First-principles data

Task: estimate the DFT (PBE) result for ZrTi3N4 (space group C2/m, No. 12).
Answer: density of states within about 0.2 eV of the Fermi level 0.400 states/eV per atom

Task: estimate the DFT (PBE) result for V_Ir^0 in IrCo3GeSi3 (space group R3, No. 146) (32-atom supercell, elemental reference states).
Answer: defect formation energy 1.44 eV